Calculated properties

We ran PBEsol on ordered PdGe₀.₂Si₀.₈ (space group P4/mmm, No. 123) (on the lattice of Ru5GeSi4) (remark: doubtful) and found that its electronic density of states near the Fermi level (within about 0.2 eV) is 0.303 states/eV per atom. We ran PBEsol on chromium aluminum boride (Cr₂AlB) (space group P6₃/mmc, No. 194) (+1.6% uniaxial strain along [11-20], other dimensions held) and found that its electronic density of states near the Fermi level (within about 0.2 eV) is 0.889 states/eV per atom, its E_strained − E_unstrained is 2.715 meV/atom and its uniaxial stress σ (positive in tension) is 4.826 GPa. We ran PBEsol on the Ni-Pt-Al compound Ni₂Pt₂Al (space group C2/m, No. 12) and found that its electronic density of states near the Fermi level (within about 0.2 eV) is 1.149 states/eV per atom, its Hill shear modulus is 71.95 GPa, its Hill Young's modulus E_H is 195.4 GPa, its Poisson's ratio from the Hill-averaged bulk and shear moduli is 0.358, its longitudinal wave speed c_L in a polycrystal is 4.857 km/s and its isotropic aggregate V_S is 2.284 km/s. We ran mBEEF on the Sc-Zr-In compound Sc₂ZrIn (space group P4/mmm, No. 123) (+2% biaxial strain in the (001) plane) and found that its electronic density of states near the Fermi level (within about 0.2 eV) is 0.874 states/eV per atom, its average Fermi velocity is 3.311 10⁵ m/s, its E_strained − E_unstrained is 4.316 meV/atom and its avg. in-plane stress (+ = tension) is 0.867 GPa. When Sc2VC2 (space group C2/c) is calculated with optB86b-vdW, the electronic density of states near the Fermi level (within about 0.2 eV) is 0.556 states/eV per atom. We ran PBEsol on the Ti-Pt compound Ti₃Pt₄ (space group I4/mmm, No. 139) (+0.8% uniaxial strain along [100]) and found that its electronic density of states near the Fermi level (within about 0.2 eV) is 0.798 states/eV per atom, its E_strained − E_unstrained is 0.161 meV/atom and its uniaxial stress σ (positive in tension) is 0.436 GPa. We ran LDA on the Sc-Rh-Ni compound ScRhNi₂ (space group P4/mmm, No. 123) and found that its electronic density of states near the Fermi level (within about 0.2 eV) is 1.260 states/eV per atom, its average Fermi velocity is 2.449 10⁵ m/s and its maximum site-projected spin moment is 0.000 μB. When HfPt2Au (space group P4/mmm) is calculated with GAM, the electronic density of states near the Fermi level (within about 0.2 eV) is 0.947 states/eV per atom and the average Fermi velocity is 2.387 10⁵ m/s. We ran HSE06 on Fe₂RuCuSr₂Si₄ (space group C222, No. 21) and found that its electronic density of states near the Fermi level (within about 0.2 eV) is 0.315 states/eV per atom, its spin polarization around the Fermi energy is -6.51 % and its maximum site-projected spin moment is 3.200 μB. We ran r2SCAN on tantalum cobalt antimonide (TaCo₂Sb₂) (space group P3̄m1, No. 164) and found that its electronic density of states near the Fermi level (within about 0.2 eV) is 0.597 states/eV per atom. When Hf₄CF₃ (space group Pm3̄m, No. 221) is calculated with r2SCAN, the electronic density of states near the Fermi level (within about 0.2 eV) is 0.515 states/eV per atom. When scandium copper zinc silicide (Sc₃CuZn₃Si₂) (space group P6̄2m, No. 189) is calculated with HSE06, the electronic density of states near the Fermi level (within about 0.2 eV) is 0.200 states/eV per atom. We ran r2SCAN on WSi (space group P4/nmm) (+1% uniaxial strain along [100]) and found that its electronic density of states near the Fermi level (within about 0.2 eV) is 0.237 states/eV per atom, its average Fermi velocity is 4.877 10⁵ m/s, its E_strained − E_unstrained is 1.293 meV/atom and its uniaxial stress σ (positive in tension) is 2.839 GPa. When Ge3S4Se2 (space group C2/m) is calculated with rev-vdW-DF2, the electronic density of states near the Fermi level (within about 0.2 eV) is 0.106 states/eV per atom. When WRu2Cu (space group P4/mmm) (on the lattice of WPt2Cu) is calculated with mBEEF, the electronic density of states near the Fermi level (within about 0.2 eV) is 1.211 states/eV per atom. When the Zr-Ru-Au-Zn compound ZrRuAuZn (space group I4̄m2, No. 119) is calculated with TM, the electronic density of states near the Fermi level (within about 0.2 eV) is 0.393 states/eV per atom and the average Fermi velocity is 5.637 10⁵ m/s.